DFT results

We ran r²SCAN, against HSE06's band edges on interstitial H in CaIn2P2 [P-6m2] and found that its donor ionization energy ΔE<sub>D</sub> from the conduction band edge is 0.38 eV, its depth of the defect's deepest level from the nearer band edge is 0.37 eV, its acceptor charge transition level referenced to the VBM is 0.37 eV and its formation energy of H_i⁺ at the VBM is 1.45 eV. We ran DFT-HSE06 on Na<sub>4</sub>Mo<sub>3</sub>Te<sub>5</sub> [P2<sub>1</sub>/c, monoclinic] and found that its calculated minimum direct band gap is 0.55 eV. When Mg3HgSe4 [P-43m] is calculated with r²SCAN+rVV10, the magnetic moment per atom is 0.00 Bohr magnetons per atom. When Nb4Rh17Te4 [Amm2] is calculated with DFT-r2SCAN, the mass density is 10.16 g/cm3, the energy above the convex hull of competing phases is 23 meV/atom, the cohesive energy of the solid is 5.60 eV atom⁻¹ and the N(E<sub>F</sub>) is 0.53 per eV per atom. When WCo<sub>6</sub>Al [Fm-3m, cubic] is calculated with DFT-r2SCAN, the magnetic moment per atom is 0.00 Bohr magnetons per atom. We ran DFT-r2SCAN on BaNiSi [P2<sub>1</sub>3, cubic] and found that its mass density is 5.50 g/cm3, its energy above the convex hull of competing phases is 25 meV/atom, its cohesive energy of the solid is 4.30 eV atom⁻¹ and its N(E<sub>F</sub>) is 0.23 per eV per atom. When Ba7Bi2O12 [R32] is calculated with r²SCAN+rVV10, the formation enthalpy is -2.43 eV atom⁻¹. When the SrIn<sub>2</sub>P<sub>2</sub>(21-30) surface [P6<sub>3</sub>/mmc, hexagonal] is calculated with r²SCAN+rVV10, the E<sub>surf</sub> is 0.94 J/m^2.